According to DFT (r2SCAN), Y4CuAl (C2/c, monoclinic) has a density of states at the Fermi energy of 0.86 per eV per atom.
According to DFT (r2SCAN), Sc3ZrTi2N6 (C2/m, monoclinic) has a density of states at the Fermi energy of 0.31 per eV per atom.
According to DFT (r2SCAN), AgRh5Se8 (F-43m) has a density of states at the Fermi energy of 0.42 per eV per atom.
According to r2SCAN+rVV10, In6IrSe2S (P1, triclinic) has a density of states at the Fermi energy of 0.25 per eV per atom.
According to DFT (r2SCAN), BaPt2Ga5 (Immm) has a density of states at the Fermi energy of 0.27 per eV per atom.
At the DFT (r2SCAN) level, Ni4Sn (Imma) shows a density of states at the Fermi energy of 0.85 per eV per atom.
At the DFT (r2SCAN) level, La5Mg4Al (P4/mmm, tetragonal) shows a density of states at the Fermi energy of 0.79 per eV per atom.
At the DFT (r2SCAN) level, Pd2Au3Sn2 (C2/m, monoclinic) shows a density of states at the Fermi energy of 0.26 per eV per atom.
According to DFT (r2SCAN), Co2Pd9Pt (P4/mmm, tetragonal) has a density of states at the Fermi energy of 0.99 per eV per atom.
According to DFT (r2SCAN), Hf2Nb2Au (I4/mmm, tetragonal) has a density of states at the Fermi energy of 0.74 per eV per atom.
At the DFT (r2SCAN) level, Fe4Sb3 (C2/m) shows a density of states at the Fermi energy of 0.45 per eV per atom.
According to DFT (r2SCAN), Ba2SnN2 (Cmce, orthorhombic) has a density of states at the Fermi energy of 0.066 per eV per atom.
According to DFT (r2SCAN), CaIr2Si (I41/amd, tetragonal) has a density of states at the Fermi energy of 0.36 per eV per atom.
At the DFT (r2SCAN) level, La8Co4Ag (C2/m, monoclinic) shows a density of states at the Fermi energy of 0.79 per eV per atom.
At the r2SCAN+rVV10 level, KCuPuSeS2 (P21/m, monoclinic) shows a density of states at the Fermi energy of 0.46 per eV per atom.
According to DFT (r2SCAN), BaAg4Zn4 (I4/m, tetragonal) has a density of states at the Fermi energy of 0.35 per eV per atom.
According to DFT (r2SCAN), Y6FeAl2 (P-62m, hexagonal) has a density of states at the Fermi energy of 0.70 per eV per atom.
According to DFT (r2SCAN), VNiRuGe (I-4m2) has a density of states at the Fermi energy of 0.29 per eV per atom.
According to DFT (r2SCAN), Ca2Pt2Ge (C2/c, monoclinic) has a density of states at the Fermi energy of 0.46 per eV per atom.
At the DFT (r2SCAN) level, RbMg4Tl5 (P4/mmm) shows a density of states at the Fermi energy of 0.34 per eV per atom.
At the DFT (r2SCAN) level, Zr4TiBi (C2/c, monoclinic) shows a density of states at the Fermi energy of 1.01 per eV per atom.
According to DFT (r2SCAN), rock-salt GaTe (Fm-3m, cubic) has a density of states at the Fermi energy of 0.37 per eV per atom.
According to DFT (r2SCAN), CaMgAg2Al2 (P-3m1, trigonal) has a density of states at the Fermi energy of 0.38 per eV per atom.
According to DFT (r2SCAN), CrPt9In2 (P4/mmm, tetragonal) has a density of states at the Fermi energy of 1.00 per eV per atom.